Calculated properties

Crystal & System & Functional & Remark & Reduction of the lattice thermal conductivity at 300 K [%] & Added thermal resistivity at 300 K [m K/kW] \\
\hline
4H-CSi & Al-on-Si substitution, 4H, hex. Si site, net charge -1, 1E+20 defects/cc, excl. free-carrier scattering, orientation avg. & r2SCAN + T-matrix and Boltzmann transport & this method missed its lab check on dopants that give free carriers; the defect's scattering is probably a little low & 9.8 & 0.25 \\